Computed values

Formula & Symmetry & Case & Theory & Remark & Result \\
\hline
SSe$_{3}$W$_{2}$ & P$\bar{6}$m2, No. 187 & conduction electrons & r²SCAN + spin-orbit coupling & The undoped crystal's own electrons and holes change the coefficient by 10 μV/K or more up to 10¹⁸ per cm³ at 600 K and up to 10¹⁹ at 900 K, and the second set's often at heavier doping and lower temperature too. Those values hang on the gap, and on giving electrons and holes the same relaxation time. r2SCAN usually makes a gap too narrow. HSE06 gives these bands a gap of 0.77 eV & maximum PF/τ at 900 K with a Seebeck coefficient of at least 100 μV/K in magnitude 12 ×10¹⁰ W/(m K² s) \\
B$_{5}$H$_{2}$InO$_{10}$ & C2, No. 5 & free holes & HSE06 + spin-orbit coupling & The holes are so heavy that they may hop rather than move in bands, which the calculation assumes & maximum S²σ/τ at 300 K 13 ×10¹⁰ W/(m K² s); maximum S²σ/τ at 600 K 14 ×10¹⁰ W/(m K² s); maximum S²σ/τ at 900 K 15 ×10¹⁰ W/(m K² s) \\
sulfoapatite Ba$_{10}$O$_{24}$P$_{6}$S & - & conduction electrons & r²SCAN + spin-orbit coupling & - & maximum S²σ/τ at 300 K 4.6 ×10¹⁰ W/(m K² s); maximum S²σ/τ at 600 K 8.6 ×10¹⁰ W/(m K² s); maximum S²σ/τ at 900 K 9.8 ×10¹⁰ W/(m K² s) \\
BeCdTe$_{2}$ & Cm, No. 8 & free holes & HSE06 + spin-orbit coupling & - & maximum S²σ/τ at 300 K 4.8 ×10¹⁰ W/(m K² s); maximum S²σ/τ at 600 K 16 ×10¹⁰ W/(m K² s); maximum S²σ/τ at 900 K 29 ×10¹⁰ W/(m K² s) \\
As$_{3}$Ba & C2/m, No. 12 & conduction electrons & r²SCAN + spin-orbit coupling & The undoped crystal's own electrons and holes change the coefficient by 10 μV/K or more up to 10²⁰ per cm³ at 300 K, up to 10²⁰ at 600 K and up to 10²⁰ at 900 K, and the second set's often at heavier doping and lower temperature too. Those values, of which some even have their sign reversed, hang on the overlap, and on giving electrons and holes the same relaxation time. r2SCAN can close a real gap & maximum S²σ/τ at 300 K 9.0 ×10¹⁰ W/(m K² s); maximum S²σ/τ at 600 K 28 ×10¹⁰ W/(m K² s); maximum S²σ/τ at 900 K 48 ×10¹⁰ W/(m K² s) \\
TlHCO2 & Pnna & electrons & HSE06 + spin-orbit coupling & - & maximum S²σ/τ at 300 K 5.8 ×10¹⁰ W/(m K² s); maximum S²σ/τ at 600 K 18 ×10¹⁰ W/(m K² s); maximum S²σ/τ at 900 K 28 ×10¹⁰ W/(m K² s) \\
O$_{7}$Ti$_{2}$Zn$_{3}$ & Cmc2$_{1}$, No. 36 & conduction electrons & HSE06 + spin-orbit coupling & - & maximum S²σ/τ at 300 K 22 ×10¹⁰ W/(m K² s); maximum S²σ/τ at 600 K 45 ×10¹⁰ W/(m K² s); maximum S²σ/τ at 900 K 55 ×10¹⁰ W/(m K² s) \\
Ba$_{2}$ClP$_{7}$ & P2$_{1}$/m, No. 11 & free holes & HSE06 + spin-orbit coupling & - & maximum PF/τ at 300 K with a Seebeck coefficient of at least 100 μV/K in magnitude 13 ×10¹⁰ W/(m K² s) \\